{"formula": "TiHfSbAs", "sg": "P-6m2", "xc": "r2SCAN meta-GGA", "Im ε_inter at ħω = 0.5 eV": 54, "Im ε_inter at ħω = 0.75 eV": 40, "Im ε_inter at ħω = 1 eV": 32, "Im ε_inter at ħω = 1.25 eV": 26, "Im ε_inter at ħω = 1.5 eV": 20, "Im ε_inter at ħω = 2 eV": 18}
{"formula": "C4H10Cl2N10Zn", "sg": "C2/c", "xc": "r²SCAN+rVV10", "heat of formation [eV atom⁻¹]": -0.2}
{"formula": "Ni9Mg2Ba", "sg": "R-3m", "xc": "r2SCAN meta-GGA", "worst-axis resistivity scaling figure of merit ρ0 × λ [×10⁻¹⁶ Ω m²]": 20.5, "spin polarization of the current [%]": 24}
{"formula": "C10H8Br2CuI2N2", "sg": "C2/c", "xc": "r²SCAN+rVV10", "average QTAIM atomic volume of N [Å^3]": 11.7, "average QTAIM atomic volume of H [Å^3]": 6.5, "average QTAIM atomic volume of Cu [Å^3]": 12.6, "average QTAIM atomic volume of C [Å^3]": 10.8, "average QTAIM atomic volume of I [Å^3]": 46.2, "average QTAIM atomic volume of Br [Å^3]": 36.9}
{"formula": "rhenium(V) chloride", "sg": "P2_1/c", "xc": "r²SCAN+rVV10", "magnitude of the Re spin magnetic moment with spin-orbit coupling [Bohr magnetons]": 1.10, "total spin magnetic moment with spin-orbit coupling [μB per formula unit]": 1.94}
{"formula": "HfGeTe3", "sg": "Pnma", "xc": "r²SCAN+rVV10 shifted to the HSE06 gap", "refractive index in the long-wavelength limit": 3.62, "ε∞": 13.1, "n at 589 nm": 3.83, "long-wavelength birefringence": 0.581, "birefringence (λ = 589 nm)": 1.590, "optical absorption edge at 1 μm⁻¹ (direct transitions only) [eV]": 0.68}
{"formula": "Ni2Mg2Sc3", "sg": "Cmmm", "xc": "r2SCAN meta-GGA", "elastic tensor component C11 [GPa]": 88.9, "elastic tensor component C12 [GPa]": 57.8, "elastic tensor component C13 [GPa]": 61.4, "elastic tensor component C22 [GPa]": 75.0, "elastic tensor component C23 [GPa]": 45.2, "elastic tensor component C33 [GPa]": 99.1}
{"formula": "RhTi3C", "sg": "Cmcm", "xc": "r2SCAN meta-GGA", "hyperbolic window width [eV]": 0.00, "average interband ε₂ between 800 and 2500 nm": 42}
{"formula": "MoPt6Al", "sg": "P4/mmm", "xc": "r2SCAN meta-GGA", "mean-field ordering temperature [K]": 358, "Curie–Weiss temperature [K]": 358, "magnon bandwidth W [meV]": 233}
{"formula": "CdHgAgY", "sg": "F-43m", "xc": "r2SCAN meta-GGA", "intensity reflection coefficient at 450 nm [%]": 48, "intensity reflection coefficient at 550 nm [%]": 53, "intensity reflection coefficient at 633 nm [%]": 73, "intensity reflection coefficient at 650 nm [%]": 75}
{"formula": "CsK2TeCl", "sg": "Cmcm", "xc": "r²SCAN+rVV10", "average QTAIM atomic volume of Cs [Å^3]": 44.7, "average QTAIM atomic volume of K [Å^3]": 24.2, "average QTAIM atomic volume of Te [Å^3]": 68.9, "average QTAIM atomic volume of Cl [Å^3]": 42.7}
{"formula": "PtRhNiHf", "sg": "Pmmm", "xc": "r2SCAN meta-GGA", "elastic tensor component C11 [GPa]": 352, "elastic tensor component C12 [GPa]": 177, "elastic tensor component C13 [GPa]": 177, "elastic tensor component C22 [GPa]": 329, "elastic tensor component C23 [GPa]": 156, "elastic tensor component C33 [GPa]": 343}
{"formula": "ZrRb2CsCl8", "sg": "P2/m", "xc": "r²SCAN+rVV10", "mean Bader charge on cesium atoms [e]": 0.90, "mean Bader charge on rubidium atoms [e]": 0.86, "mean Bader charge on zirconium atoms [e]": 2.45, "mean Bader charge on chlorine atoms [e]": -0.63}
{"formula": "Sc7NiI12", "sg": "R-3", "xc": "r²SCAN+rVV10", "shear elastic modulus [GPa]": 17.6, "elastic modulus (E) [GPa]": 42.6, "transverse contraction ratio": 0.21, "density [g/cm3]": 4.92, "bulk modulus −V(∂P/∂V) [GPa]": 24.6, "universal anisotropy index A^U": 0.10}
{"formula": "SmNaP4O12", "sg": "P2_1/c", "xc": "r2SCAN meta-GGA", "average QTAIM atomic volume of Na [Å^3]": 9.0, "average QTAIM atomic volume of Sm [Å^3]": 15.0, "average QTAIM atomic volume of P [Å^3]": 2.8, "average QTAIM atomic volume of O [Å^3]": 16.0}
{"formula": "AlSr2O4", "sg": "I4/mmm", "xc": "r2SCAN meta-GGA", "Im ε_inter at ħω = 0.5 eV": 14, "Im ε_inter at ħω = 0.75 eV": 3.7, "Im ε_inter at ħω = 1 eV": 2.0, "Im ε_inter at ħω = 1.25 eV": 2.1, "Im ε_inter at ħω = 1.5 eV": 3.7, "Im ε_inter at ħω = 2 eV": 1.7}
{"formula": "La5Re2O12", "sg": "C2/m", "xc": "r2SCAN meta-GGA", "principal EFG component Vzz at the Re site [×10²¹ V/m²]": 27.8, "electric field gradient asymmetry η at the rhenium nucleus": 0.55, "absolute value of the nuclear quadrupole coupling constant of rhenium [MHz]": 1303, "highest Re NQR frequency [MHz]": 371}
{"formula": "PtFe2Zr5", "sg": "I4/mcm", "xc": "r2SCAN meta-GGA", "principal EFG component Vzz at the Fe site [×10²¹ V/m²]": -3.46, "electric field gradient asymmetry η at the iron nucleus": 0.20}
{"formula": "AlMg14Sb", "sg": "Amm2", "xc": "r2SCAN meta-GGA", "CIE L*": 94, "a* value": 0.00, "color parameter b*": 0.00, "C* (CIELAB color)": 0.00}
{"formula": "InZr2S", "sg": "R3m", "xc": "r2SCAN meta-GGA", "shortest Zr–S bond length [Å]": 2.52, "shortest Zr–In bond length [Å]": 3.10}
{"formula": "In3Pt2TiY2", "sg": "Amm2", "xc": "r2SCAN meta-GGA", "In 5s orbital occupancy per atom": 1.1, "occupied In 5s band center relative to the Fermi level [eV]": -5.85, "In 5p orbital occupancy per atom": 2.2, "occupied In 5p band center relative to the Fermi level [eV]": -2.75}
{"formula": "C6O3N6", "sg": "P6_3/m", "xc": "r²SCAN+rVV10 shifted to the HSE06 gap", "ordinary refractive index at 589 nm": 2.28, "refractive index along the c axis at 589 nm": 1.44}
{"formula": "CrTa2O5N", "sg": "Pmn21", "xc": "r²SCAN+U", "elastic tensor component C11 [GPa]": 490, "elastic tensor component C12 [GPa]": 165, "elastic tensor component C13 [GPa]": 166, "elastic tensor component C22 [GPa]": 303, "elastic tensor component C23 [GPa]": 210, "elastic tensor component C33 [GPa]": 302}
{"formula": "SrCaCuO2Cl2", "sg": "I4mm", "xc": "r²SCAN+U", "shortest Cu–O bond length [Å]": 1.96, "shortest Ca–O bond length [Å]": 2.46, "shortest Sr–O bond length [Å]": 2.62, "shortest Cu–Cl bond length [Å]": 2.72}